Computed values

1. magnesium metastannate in P4mm: MACE-MPA-0+D3(BJ) (machine-learned potential) atomic volume 14 A^3/atom
2. Al₂CdTe₄ in P-42m: PBEsol minimum optical phonon frequency ω_min at the Γ point (imaginary modes negative) 48.50 cm⁻¹, orientationally averaged electronic relative permittivity ε_r,∞ 8.475, polarization-averaged long-wavelength refractive index 2.911
3. NaPbTiBiO6 in F-43m: rMS-RPBEl electron effective mass 0.34 m_0
4. HfPdPb in F-43m: QSGW calculated band-gap energy 0.5 eV
5. GaPdCa in P2₁/c: MACE-MPA-0 (machine-learned potential) formation energy per atom -0.7 eV per atom
6. LaNiSnSi in Cmcm, +1.8% shear strain between [100] and [010]: r2SCAN density of states within about 0.2 eV of the Fermi energy 0.391 states/eV per atom, strain energy 0.839 meV atom⁻¹, shear stress τ 0.717 GPa
7. Cu3Fe7Ni2Pd2 in P4mm: SevenNet-0 (machine-learned potential) formation energy per atom 0.1 eV per atom
8. Ge2Sn3ZnO6 in P4mm: r²SCAN+rVV10 atomic volume 16 A^3/atom